Calculations on C2H6N10S2 (P-1) ((001) biaxial strain, ε = +0.5%) with rVV10 yield a V/N of 10.7 Å3/atom.
With DFT-PBEsol, we obtain for V2Cr3 (I4/mmm) ((001) biaxial strain, ε = -1%) a V/N of 11.6 Å3/atom.